DFT results

compound; system; functional; remark; band position (harmonic approximation) [cm-1]
hydroxylated (101) face of α-cristobalite SiO₂ with 4.9 OH nm⁻² present as single silanols; "band of the rock of CH3 bonded to N (mixed with the antisymmetric deformation of CH3 bonded to N; the highest in wavenumber of 5 such; one mode per cell) at the reacting site after the step O-H* + SiMe2(NMe2)2 → O-SiMe(NMe2)2* + CH4, 1.6 nm² per periodic cell"; DFT (PBEsol); "such values missed their lab check in r2SCAN+rVV10; the product may have lower forms"; 1285
clean Si(001)-(2×1) surface; "band of the Si-C stretch of CH3 bonded to Si (mixed with the wag of SiH2 bonded to C and Si; one mode per cell) at the reacting site after the step SiH3CH3(g) → SiH2CH3* + H* (at the two atoms of one dimer (bare Si and bare Si)), 2.4 nm² per periodic cell"; rev-vdW-DF2; the product may have lower forms; 688